Cu(NH3)5F2·NH3 (No. 4); r²SCAN+rVV10 shifted to the HSE06 gap; onset of direct absorption at 1 per μm 4.12 eV; calculated onset above band gap 0.02 eV; onset of direct absorption at 10 per μm 5.02 eV; direct absorption at 589 nm 0.00 per μm; efficiency of an ideal solar cell 0.5 μm thick by direct absorption 0.0 %
TiW intermetallic (No. 227); r2SCAN meta-GGA; unscreened plasma energy of free electrons 6.54 eV; lowest plasmon 10.33 eV; plasmonic quality −ε1/ε2 at 633 nm 0.00; sunlight absorbed by an opaque piece 40 %; daylight through a 10 nm film 26 %; mean interband ε2 from 800 to 2500 nm 21